First-principles data

Crystal	Case	Method	Remark	Result
aminated monoclinic HfO2(001), with 3.8 bridging NH2 and 3.8 bridging OH per nm²	reaction [C4H9S]* + HfCl4 → Cl* + [C4H9S]HfCl3 at a full inhibitor layer of butanethiol (bound by BuSH + NH2* → C4H9S* + NH3; 3.8 per nm²), less one molecule per cell,, 1.06 nm² cell	optB88-vdW//r2SCAN+rVV10	not checked against measurements; in the adsorbed product the ligand only bridges to the surface; the slab has a lower form	adsorbed-product state energy with respect to the isolated reactants -1.19 eV
OCH3-functionalized α-cristobalite SiO2(101) (4.9 groups nm⁻²)	reaction OMe* + MoOCl4 → Cl* + MoOCl3(OMe), 1.63 nm² cell	r2SCAN+rVV10	not checked against measurements	adsorbed-product state energy with respect to the isolated reactants -0.36 eV; reaction energy from the separated reactants to the separated products 0.06 eV; ΔE_des (gaseous product) 0.42 eV
clean tungsten (110) surface	reaction C8H17S* + H2O → OctSH + OH* at a full inhibitor layer of 1-octanethiol (bound by OctSH → C8H17S* + ½ H2; 6.1 per nm²), 1.48 nm² cell	r2SCAN+rVV10	this method missed its lab check on layers' densities and losses	adsorbed-product state energy with respect to the isolated reactants 0.93 eV; reaction energy from the separated reactants to the separated products 2.23 eV; ΔE_rxn (separated reactants → separated products, surface annealed) 2.09 eV; ΔE_des (gaseous product) 1.30 eV
clean copper (111) surface	reaction Ru(acac)3 → Ru(acac)2* + acac* (Ru(acac)3 = tris(acetylacetonato)ruthenium), 1.48 nm² cell	optB88-vdW//r2SCAN+rVV10	not checked against measurements	adsorbed-product state energy with respect to the isolated reactants -1.09 eV
clean TiN(100)	reaction [CH3O]* + Ru(tmm)(CO)3 → [CH3O]Ru(tmm)(CO)2* + CO (Ru(tmm)(CO)3 = tricarbonyl(trimethylenemethane)ruthenium) at a full inhibitor layer of trimethoxy(phenyl)silane (bound by SiPh(OMe)3 → SiC8H11O2* + CH3O*; 1.1 per nm²), 1.78 nm² cell	rev-vdW-DF2//r2SCAN+rVV10	not checked against measurements	adsorbed-product state energy with respect to the isolated reactants 0.26 eV; reaction energy from the separated reactants to the separated products 0.85 eV
clean ruthenium (0001) surface	reaction [C6H5O]* + Hf(NMe2)4 → NMe2* + [C6H5O]Hf(NMe2)3* (Hf(NMe2)4 = tetrakis(dimethylamido)hafnium) at a full inhibitor layer of phenol (bound by phenol → C6H5O* + ½ H2; 2.5 per nm²), less one molecule per cell,, 1.57 nm² cell	rev-vdW-DF2//r2SCAN+rVV10	not checked against measurements	adsorbed-product state energy with respect to the isolated reactants -1.81 eV
bare Mo(110)	reaction AlCl3 → AlCl* + Cl* + Cl* at a full inhibitor layer of (dimethylamino)trimethylsilane (bound by SiMe3(NMe2) → SiC5H14N* + ½ H2; 2.0 per nm²), less one molecule per cell,, 1.54 nm² cell	optB88-vdW//r2SCAN+rVV10	not checked against measurements	adsorbed-product state energy with respect to the isolated reactants -3.30 eV